Calculated properties

Formula; Symmetry; Method; Remark; Energy of mixing from MgZnCl4 and MgZnBr4 in the C2/m structure [meV/atom]
Mg2Zn2Br3Cl5; #1; PBE0; doubtful: it includes the strain energy of another functional's geometry; 6.777